With PBEsol+DMFT at 600 K, we obtain for Ni<sub>2</sub>PdBr<sub>6</sub> (space group C2/m) (double counting: following, kelvin: 600) a proportion of states on the magnetic ions at that gap's poorer edge of 34 %. Calculations on Ca2FeO4 (space group C2/m) (double counting: following, kelvin: 600) with PBEsol+DMFT at 600 K yield a proportion of states on the magnetic ions at that gap's poorer edge of 40 %. With PBEsol+DMFT at 600 K, we obtain for Sr<sub>2</sub>MgMn<sub>2</sub>P<sub>2</sub>O<sub>2</sub> (space group I4/mmm) (double counting: following, kelvin: 600) a proportion of states on the magnetic ions at that gap's poorer edge of 45 %. Calculations on nickel chromite (NiCr<sub>2</sub>O<sub>4</sub>) (space group Imma) with PBEsol+DMFT at 600 K yield a proportion of states on the magnetic ions at that gap's poorer edge of 68 %.